4H-SiC (P63mc), defect pair of substitutional vanadium on the Si site and a native C interstitial, 4H polytype, charge +2, spin 1/2, on the quasi-cubic site of Si, about Cs symmetry, nucleus: C with 2 C at 1.44 to 1.46 Å and 1 V at 1.78 Å, part of the defect, 1.78 Å from the atom with the most spin
functional: DD-PBE0 on HSE06 geometries
carbon-13 contact hyperfine coupling: 20.4 MHz
¹³C anisotropic hyperfine parameter b (A∥ = a + 2b): 20.3 MHz
net unpaired spin inside the atomic Voronoi polyhedron: 0.206 electrons

Si2N2O (Cmc21), defect pair of substitutional C on the N site and substitutional C on the N site, charge 0, spin 1, about C1 symmetry, nucleus: C with 3 Si at 1.81 to 1.82 Å, part of the defect and with the most spin
functional: DD-PBE0 on HSE06 geometries
carbon-13 contact hyperfine coupling: 42.0 MHz
¹³C anisotropic hyperfine parameter b (A∥ = a + 2b): 33.2 MHz
net unpaired spin inside the atomic Voronoi polyhedron: 0.842 electrons

C (Fd-3m), Ag on C's site, charge +2, spin 1/2, about C3v symmetry, nucleus: C with 4 C at 1.52 to 1.55 Å, 2.25 Å from the atom with the most spin, mean of 3 alike
functional: PBEsol on HSE06 geometries
carbon-13 contact hyperfine coupling: 31.6 MHz
¹³C anisotropic hyperfine parameter b (A∥ = a + 2b): 5.11 MHz
net unpaired spin inside the atomic Voronoi polyhedron: 0.040 electrons

corundum (Al2O3), defect pair of substitutional C on the O site and substitutional F on the O site, charge 0, spin 1/2, about C1 symmetry, nucleus: C with 4 Al at 1.90 to 1.97 Å, part of the defect and with the most spin
functional: hybrid DFT (HSE06)
carbon-13 contact hyperfine coupling: 32.9 MHz
¹³C anisotropic hyperfine parameter b (A∥ = a + 2b): 64.9 MHz
net unpaired spin inside the atomic Voronoi polyhedron: 0.731 electrons
local s-channel spin population (PAW-sphere projection): 0.017 electrons
site-projected net spin of p character (PAW sphere): 0.363 electrons

β-Ga2O3 (C2/m), defect pair of substitutional C on the O site and substitutional Fe on the Ga site, charge +3, spin 2, on the Ga site with 6 O at a mean 2.00 Å and the O site with 3 Ga at a mean 1.87 Å, about Cs symmetry, nucleus: C with 3 O at 1.29 Å and 1 Fe at 2.49 Å, part of the defect, 2.49 Å from the atom with the most spin
functional: PBEsol on HSE06 geometries
carbon-13 contact hyperfine coupling: -0.87 MHz
¹³C anisotropic hyperfine parameter b (A∥ = a + 2b): 0.76 MHz
net unpaired spin inside the atomic Voronoi polyhedron: -0.002 electrons

cubic GaAs, defect pair of substitutional C on the As site and an As vacancy defect, charge -1, spin 1/2, about C1 symmetry, nucleus: C with 4 Ga at 1.98 to 2.07 Å, part of the defect, 4.67 Å from the atom with the most spin
functional: hybrid DFT (HSE06)
remark: this charge is never the stable one
carbon-13 contact hyperfine coupling: 0.08 MHz
¹³C anisotropic hyperfine parameter b (A∥ = a + 2b): 0.31 MHz
net unpaired spin inside the atomic Voronoi polyhedron: 0.002 electrons
site-projected net spin of p character (PAW sphere): 0.001 electrons

BN (F-43m), defect pair of substitutional C on the B site and a B vacancy defect, charge 0, spin 1, about Cs symmetry, nucleus: C with 4 N at 1.40 to 1.53 Å, part of the defect, 4.04 Å from the atom with the most spin
functional: r2SCAN on HSE06 geometries
remark: in a test radical the isotropic part was over 25% off the all-electron value
carbon-13 contact hyperfine coupling: -0.31 MHz
¹³C anisotropic hyperfine parameter b (A∥ = a + 2b): 0.38 MHz